{"compound": "cubic VN(100) grown on orthorhombic Co2Si(001)", "method": "r2SCAN+rVV10", "work of separation [J/m²]": 2.47, "shortest distance across [Å]": 1.85, "contact potential [eV]": -1.14}
{"compound": "cubic VN(100) grown on cubic NiAl(110)", "method": "r2SCAN+rVV10", "work of separation [J/m²]": 1.77, "shortest distance across [Å]": 1.93, "contact potential [eV]": -1.15}
{"compound": "HfMo2 on c-BN(110)", "method": "r²SCAN", "interface energy [J/m²]": 3.36}
{"compound": "P63/m Ti3Se4(10-10) on Immm Sr2PdO3(001)", "method": "r2SCAN+rVV10", "shortest distance across [Å]": 1.80, "interface dipole [eV]": 1.35}
{"compound": "cubic RbF(100) grown on β-Lu2Si2O7(110)", "method": "r2SCAN+rVV10", "work of separation [J/m²]": 0.82, "shortest distance across [Å]": 2.14, "interface dipole [eV]": -2.84}
{"compound": "Ir(111) on WO3(−101) (monoclinic tungsten trioxide structure)", "method": "r2SCAN+rVV10", "remark": "this method failed a lab check: a work of adhesion's change between two substrates", "work of separation [J/m²]": 0.64, "work of adhesion (at most twice the metal's surface energy) [J/m²]": 0.64, "contact angle [degrees]": 141}
{"compound": "film of Au(001) on La2SiO5(−101) (X1 oxyorthosilicate structure)", "method": "r2SCAN+rVV10 with HSE06 band edges", "electron barrier [eV]": 3.47}
{"compound": "Zr5Si3/InGaP2(110) stack", "method": "r2SCAN with HSE06 band edges", "remark": "this method failed a lab check: a barrier's change between two contacts on one III–V crystal; this method failed a lab check: a barrier's change between two nitrides or other such compounds on Si or Ge", "electron barrier [eV]": 0.57, "hole barrier [eV]": 1.17}
{"compound": "CoZn13/α-Ga2O3(0001) stack", "method": "r²SCAN", "interface energy [J/m²]": 1.03}
{"compound": "Si3Ge with an amorphous Si0.6Ca0.4O1.6 overlayer", "method": "r2SCAN with hybrid band edges", "remark": "a learned potential made the glass; this method failed its lab check", "electron barrier [eV]": 2.541, "hole barrier [eV]": 4.429}
{"compound": "substitutional B impurity (Al or Ga site) at the Al0.25Ga0.75N/GaN(0001) interface", "system": "impurity sheet density 2.85×10¹⁴ cm⁻²", "method": "r²SCAN", "segregation energy (from the interior of GaN) [eV]": -0.07, "segregation energy (from the interior of Al0.25Ga0.75N) [eV]": 0.05, "partition energy (inside Al0.25Ga0.75N less inside GaN) [eV]": -0.12, "shift of the band offsets (Al0.25Ga0.75N less GaN) [eV]": -0.02}
{"compound": "Fd-3m MgAl2O4(110) on P-4m2 InGaAs2(112) [zincblende (110)]", "method": "r2SCAN+rVV10", "work of separation [J/m²]": 1.14, "shortest distance across [Å]": 1.94, "interface dipole [eV]": -0.30}
{"compound": "monoclinic HfS3(001)/β-K2SO4(010)", "method": "r2SCAN+rVV10 with HSE06 band edges", "valence offset (film less substrate) [eV]": 0.91, "conduction offset (film less substrate) [eV]": -4.74}
{"compound": "TaN(110)–ML ZrSe2 interface", "method": "r2SCAN+rVV10 with HSE06 band edges", "remark": "this method failed a lab check: a barrier's change between two contacts, against spectra", "electron barrier [eV]": 0.271, "hole barrier [eV]": 0.771}
{"compound": "SiO2(amorphous)/HfO2(largely crystalline) with a layer of 75% Gd–25% Mg mixed oxide", "method": "r²SCAN", "remark": "a learned potential made the glass", "threshold shift [V]": -0.456, "added thickness [Å]": 2.349, "energy per cation from its crystalline oxide [eV]": -0.079}
{"compound": "Pm-3m Cu3Au(100) on Fm-3m Al(100)", "method": "r2SCAN+rVV10", "work of separation [J/m²]": 3.42, "shortest distance across [Å]": 2.39, "contact potential [eV]": 0.11}